{"formula": "hexagonal boron nitride", "case": "Pt interstitial defect (Pt_i)", "xc": "r2SCAN+rVV10", "remark": "this charge state isn't settled", "platinum Bader net charge at a total defect charge of +2 [e]": 0.62}